Calculated properties

According to DFT (PBEsol), GaAlNAs (P3m1, trigonal) has a lattice constant a of 3.561 Å and a lattice constant c of 11.81 Å.
At the rev-vdW-DF2 level, Mn2P2As3Cl3 (P31m) shows a lattice constant a of 6.635 Å, a lattice constant c of 5.533 Å, a density of 3.959 g/cm³, a mean distance to the nearest neighbour of 2.420 Å and a mean distance from Cl to its 2 nearest neighbours of 2.441 Å.
At the DFT (PBEsol) level, In4SbAs3 (P-43m) shows a lattice constant a of 6.184 Å.
According to DFT (PBE), Cd3S2Se (C2, monoclinic) has a lattice constant a of 7.252 Å, a lattice constant b of 4.108 Å and a lattice constant c of 9.711 Å.
According to DFT (PBE), Na3WMo2O6 (C2/m, monoclinic) has a lattice constant a of 12.02 Å, a lattice constant b of 2.837 Å, a lattice constant c of 8.936 Å, a density of 6.985 g/cm³, a mean distance to the nearest neighbour of 2.171 Å and a β of the conventional cell of 122.5 °.
According to PBE+D3(BJ), ordered PtS0.2Se1.4Te0.4 (Cm, monoclinic) has a lattice constant a of 20.64 Å, a lattice constant b of 3.812 Å, a lattice constant c of 8.235 Å and a β of the conventional cell of 108.2 °.
At the DFT (PBEsol) level, fcc Rh shows a lattice constant a of 3.783 Å, a density of 12.62 g/cm³, a mean distance to the nearest neighbour of 2.675 Å and a shortest distance between two atoms of 2.675 Å. Measurements on Rh (Fm-3m) find a = 3.804 Å (fcc, 298 K) and a density of 12.41 g/cm³ (at STP).
At the DFT (r2SCAN) level, Se_N (site 7 of 8) in ordered Ge0.5Si2.5N4 (Pm, monoclinic) (substitution level 1/16) shows a lattice constant a of 7.970 Å, a lattice constant b of 2.959 Å, a lattice constant c of 7.679 Å, a mean distance from the doped site to its 3 nearest neighbours of 2.290 Å and a change in volume per atom of 5.513 %.
According to DFT (PBE), Al4B4Sb5As3 (P3m1, trigonal) has a lattice constant a of 3.904 Å and a lattice constant c of 26.45 Å.
At the DFT (PBE) level, N_Se (next to 3 Be and 1 Zn) in BeZnSe2 (P3m1, trigonal) (substitution level 1/18) shows a lattice constant a of 3.780 Å, a lattice constant c of 6.347 Å, a mean distance from the doped site to its 4 nearest neighbours of 1.777 Å and a change in volume per atom of -4.015 %.
At the PBE+D3(BJ) level, HfNCl (Pmmn, orthorhombic) shows a lattice constant a of 3.487 Å, a lattice constant b of 4.143 Å, a lattice constant c of 8.002 Å, a density of 6.549 g/cm³, a mean distance to the nearest neighbour of 2.285 Å and a mean spacing of the layers of 8.002 Å.
At the DFT (PBE) level, Cd_Al (6-fold site) in YAl3N4 (C2/m, monoclinic) (substitution level 1/12) shows a lattice constant a of 10.19 Å, a lattice constant b of 3.051 Å, a lattice constant c of 5.564 Å, a mean distance from the doped site to its 6 nearest neighbours of 2.367 Å and a change in volume per atom of 2.602 %.
According to DFT (PBE), NbC (F-43m) has a lattice constant a of 4.829 Å, a density of 6.187 g/cm³, a mean distance to the nearest neighbour of 2.091 Å and a shortest distance between two atoms of 2.091 Å. In experiments on NbC (fcc, Fm-3m), the density is 7.8 g/cm³ (pyrolytic deposit).
At the PBE+D3(BJ) level, Ga4Te3Se (P3m1) shows a lattice constant a of 4.013 Å and a lattice constant c of 16.44 Å.
According to DFT (r2SCAN), N_B in MoAlB MAB phase (Cmcm, orthorhombic) (substitution level 1/10) has a lattice constant a of 3.167 Å, a lattice constant b of 14.32 Å, a lattice constant c of 3.099 Å, a mean distance from the doped site to its 2 nearest neighbours of 1.957 Å and a change in volume per atom of 1.388 %.
According to DFT (PBEsol), chalcopyrite MgSiN2 has a lattice constant a of 4.609 Å, a lattice constant c of 7.994 Å, a density of 3.146 g/cm³, a mean distance to the nearest neighbour of 1.840 Å and a shortest distance between two atoms of 1.754 Å. Experimentally, MgSiN2 (Pna21) has a density of 3140 kg/m³ (ceramic, 300 K).
According to DFT (PBEsol), N_O (6-fold site) in Ba3SrNb2O9 (P-3m1, trigonal) (substitution level 1/18) has a lattice constant a of 5.926 Å, a lattice constant c of 7.668 Å, a mean distance from the doped site to its 2 nearest neighbours of 2.179 Å and a change in volume per atom of 0.549 %.
According to DFT (PBE), GaAlO3 (Cm, monoclinic) has a lattice constant a of 12.17 Å, a lattice constant b of 3.008 Å, a lattice constant c of 5.789 Å, a density of 4.671 g/cm³, a mean distance to the nearest neighbour of 1.842 Å and a β of the conventional cell of 103.9 °.
At the DFT (PBE) level, Ti_Nb in SrNbRu2Si2 (P4mm, tetragonal) (substitution level 1/4) shows a lattice constant a of 4.094 Å, a lattice constant c of 7.166 Å, a mean distance from the doped site to its 9 nearest neighbours of 2.810 Å and a change in volume per atom of -0.251 %.
According to DFT (r2SCAN), beta-cristobalite SiO2 (I-42d, tetragonal) has a lattice constant a of 4.963 Å, a lattice constant c of 7.324 Å, a density of 2.212 g/cm³, a mean distance to the nearest neighbour of 1.613 Å and a shortest distance between two atoms of 1.613 Å. In experiments on SiO2 (I-42d), a = 5.07, c = 7.17 Å (β-cristobalite). In experiments on SiO2 (phase not stated), the density is 2.65 g/cm³ (crystalline).
At the DFT (PBEsol) level, Sb_As in zinc blende GaAs (substitution level 1/16) shows a lattice constant a of 5.691 Å, a mean distance from the doped site to its 4 nearest neighbours of 2.593 Å and a change in volume per atom of 1.509 %.
According to PBE+D3(BJ), substitutional vanadium on the Mo site (site 3 of 4) in MoSSe (P3m1, trigonal) (25% V substitution) has a lattice constant a of 3.214 Å, a lattice constant c of 24.50 Å, a mean distance from the doped site to its 6 nearest neighbours of 2.362 Å and a change in volume per atom of -1.185 %.
At the DFT (PBE) level, a (0001) film of Ag (slab thickness of about 12 Å) shows a lattice constant a of 2.917 Å, a mean distance to the nearest neighbour of 2.917 Å and a height between the outermost atoms of 9.648 Å.
At the PBE+D3(BJ) level, 4Hb-TaSe2 (P6_3/mmc, hexagonal) shows a lattice constant a of 3.433 Å, a lattice constant c of 24.55 Å, a density of 8.983 g/cm³, a mean distance to the nearest neighbour of 2.595 Å and a mean spacing of the layers of 6.138 Å. In experiments on it, a = 3.46, c = 25.18 Å (4H(b)). In experiments on TaSe2 (2H, P63/mmc), the density is 8.66 g/cm³.